First-principles data

When a shorted capacitor of polar (Pca21) Hf0.5Zr0.5O2 (001) between Mo(110) electrodes (8 cation planes thick, ordered alloy, bcc Mo strained to fit the film, abrupt single-domain model, polarization counted from cubic fluorite, with Zn in place of all the outermost cations and 1 O removed for each outermost cation at its top interface) is calculated with RPBE on r2SCAN+rVV10 geometries (remark: not checked against measurements; such voltages were far off in lab checks, mostly with the wrong sign), the built-in voltage (top electron barrier minus bottom, at zero displacement field) is 0.58 V.

When a capacitor at V = 0 (film: wurtzite Al0.67Sc0.33N (0001), both electrodes: TiN (111) with Ti termination) (8 cation planes thick, ordered alloy with zigzag chains of the rarer cation, rock-salt TiN strained to fit the film, single domain, with Si in place of all the outermost cations at its top interface) is calculated with RPBE on r2SCAN+rVV10 geometries (remark: not checked against measurements; the electrode is strained by up to 5.6%; an interface reacted; carriers spilled into the film in r2SCAN+rVV10, so barriers and fields reflect a pinned band edge, not the interface; such voltages were far off in lab checks, mostly with the wrong sign), the built-in voltage (top electron barrier minus bottom, at zero displacement field) is -0.45 V.

When a shorted capacitor of wurtzite Al0.67Sc0.33N (0001) between Mo(110) electrodes (8 cation planes thick, ordered alloy with zigzag chains of the rarer cation, bcc Mo strained to fit the film, single domain, with Mg in place of all the outermost cations at its top interface) is calculated with RPBE on r2SCAN+rVV10 geometries (remark: not checked against measurements; an interface reacted; such voltages were far off in lab checks, mostly with the wrong sign), the built-in voltage (top electron barrier minus bottom, at zero displacement field) is 0.25 V.

When an MFM capacitor at V = 0 (film: Pca21 HfO2 (001), both electrodes: TiN (111) with Ti termination) (8 cation planes thick, rock-salt TiN strained to fit the film, abrupt single-domain model, polarization counted from cubic fluorite, with 1/2 O removed for each outermost cation at its top interface) is calculated with LDA on r2SCAN+rVV10 geometries (remark: not checked against measurements; electrons in the film probably pin an interface's barrier; such voltages were far off in lab checks, mostly with the wrong sign), the built-in voltage (top electron barrier minus bottom, at zero displacement field) is -0.28 V.

When an orthorhombic (Pca2_1) Hf0.5Zr0.5O2(001) ferroelectric capacitor with W(110) electrodes at zero bias (8 cation planes thick, ordered alloy, bcc W strained to fit the film, abrupt single-domain model, polarization counted from cubic fluorite, with Zr in place of all the outermost cations at its top interface) is calculated with PBEsol on r2SCAN+rVV10 geometries (remark: not checked against measurements; such voltages were far off in lab checks, mostly with the wrong sign), the built-in voltage (top electron barrier minus bottom, at zero displacement field) is 0.05 V.